Computed values

At the r2SCAN level, Hf2BiN (space group R3m, No. 160) shows a heat of formation of -0.9 eV atom⁻¹.

At the PBEsol level, TaMoCo5Pt (space group P1, No. 1) shows a heat of formation of -0.2 eV atom⁻¹.